[B3LYP-D4/C-PCM] first transition state in the aqueous cleavage of the Si-O bond of SiF-O at a corner of the cage Si4O6, whose other corners bear H (a cluster model of SiO2) by acid hydrolysis with H3O⁺, 3 further explicit waters, etchant at 1 mol/L, associative path; at this point: Si-O forms and H transfer: length of the Si–O bond to the leaving group = 1.651 angstrom, imaginary frequency magnitude = 88 cm-1, d(Si–O) of the forming bond = 2.327 angstrom, entering group–reaction centre–leaving group angle = 80 °
[RPBE on rescaled r2SCAN geometries] cubic RhAl (space group No. 221), O bound to the Rh vacancy, O adjacent to 4 Al and 1 Rh, including the cost of creating the vacancy, H₂O as O source with H₂ as by-product, elemental reservoir for the removed Rh (remark: not checked against measurements): solution energy without ZPE correction = 2.54 eV, solution energy including r2SCAN zero-point energy = 2.31 eV
[r²SCAN] In-Zn-O in the amorphous phase (In:Zn at. ratio 1:3), O atom (neighbours Zn at 1.94 Å (which has 4 O), Zn at 1.96 Å (3 O), Zn at 2.16 Å (5 O), In at 2.27 Å (6 O); 2.52 Å from the defect) at an O vacancy (charge +2; the missing O was bonded to 1 In and 3 Zn; nearest metals Zn at 2.1 Å, In at 2.2 Å, Zn at 2.3 Å, Zn at 2.4 Å and In at 3.4 Å) (remark: not checked against measurements; a learned potential made the glass; includes a lasting rearrangement of the glass; without the cell's charged background, about 0.2 eV higher per unit of positive charge; with the core hole its sign may differ): initial-state O 1s core-level shift (CLS) from the mean O binding energy in the defect-free film = 0.18 eV, initial-state chemical shift of the O 1s XPS binding energy from the same atom's defect-free value = 0.71 eV
[scalar-relativistic PBE0] isolated neutral Ni–Pb atom pair, lowest electronic state found, relative to the separated-atom limit (remark: not checked against measurements; lacks spin-orbit coupling, which matters here): interaction potential at an internuclear distance of 1 Å = 192.0 eV, interaction potential at an internuclear distance of 1.1 Å = 121.6 eV, interaction potential at an internuclear distance of 1.2 Å = 76.81 eV, interaction potential at an internuclear distance of 1.3 Å = 48.60 eV, interaction potential at an internuclear distance of 1.4 Å = 30.89 eV, interaction potential at an internuclear distance of 1.5 Å = 19.21 eV
[transition-state theory with Eckart tunneling on PW6B95-D3(BJ)//ωB97X-D3(BJ)] gas-phase protolysis Ru(EtCp)(dmpd) + HCl → Ru(dmpd)Cl + EtCpH, EtCpH: 1-ethylcyclopentadiene, dmpd: 2,4-dimethylpentadienyl (remark: the same calculation in ωB97M-V missed its lab check on rates): log10(k∞/cm³ molecule⁻¹ s⁻¹) at 100 °C = -28.9, log10(k∞/cm³ molecule⁻¹ s⁻¹) at 200 °C = -25.7, log10(k∞/cm³ molecule⁻¹ s⁻¹) at 300 °C = -23.6, log10(k∞/cm³ molecule⁻¹ s⁻¹) at 400 °C = -22.1
[r2SCAN+rVV10] Hf₀.₅Zr₀.₅O₂ (polar orthorhombic Pca2₁) doped with Gd on 6.25% of the cation sublattice and charge-balanced by vacancies on 1.56% of O sites, (001) film, -1% biaxial strain, Hf₁₅Zr₁₅Gd₂O₆₃ SQS cell, homogeneous polarization switching via Pbcm with O crossing the cation planes (remark: 4f levels left out): transition-state cell volume normalised by the number of cation sites = 33.00 Å³, computed electronic band gap (at the transition state) = 3.9 eV
[PBE0-D3(BJ)//ωB97X-D3(BJ)] H atom elimination from CuH₂ upon gas-phase electron capture to leave the CuH⁻ anion (remark: not checked against measurements; the double hybrid and the other functionals disagree): thermochemical threshold at 0 K = 0.86 eV
[r2SCAN+rVV10] Si(001)-2×1 with all other surface sites capped by H, band of the umbrella of GeH3 bonded to Ge (2 modes per cell) at the reacting site after the step Ge2H6(g) → GeH3* + GeH3* (at the two atoms of one dimer (bare Ge and bare Ge)), cell area 2.4 nm² (remark: the product may have lower forms): harmonic vibrational frequency (intensity-weighted average) = 764 cm-1, harmonic wavenumber after deuteration (H → D) = 548 cm-1